{"formula": "m-hafnia", "case": "Vac_O–In_Hf pair, O sublattice position coordinated by 3 Hf atoms, mean separation 2.08 Å, total spin magnetization 0 μB (charge state +1), 1 μB (charge state 0)", "xc": "DFT-r2SCAN", "remark": "one charge is never the lowest (negative U)", "mass-weighted displacement ΔQ between the charge states (+1/0) [amu^½ Å]": 4.42, "largest displacement of an atom between the charge states (+1/0) [Å]": 0.32}
{"formula": "c-silicon", "case": "Fe_Si, total spin moment of 4 μB in the 0 charge state and 5 μB in the -1 charge state", "xc": "DD-r2SCAN", "remark": "the spin is unsure", "mass-weighted displacement ΔQ between the charge states (0/-1) [amu^½ Å]": 1.31, "largest displacement of an atom between the charge states (0/-1) [Å]": 0.07}
{"formula": "beta-silicon nitride", "case": "Si_N, N site with Si coordination number 3 and average bond distance 1.73 Å, supercell moment 1 μB for charge 0, 0 μB for charge -1, metastable atomic arrangement for charge -1", "xc": "DFT-HSE06", "remark": "one charge is never the lowest (negative U)", "mass-weighted displacement ΔQ between the charge states (0/-1) [amu^½ Å]": 0.96, "largest displacement of an atom between the charge states (0/-1) [Å]": 0.14}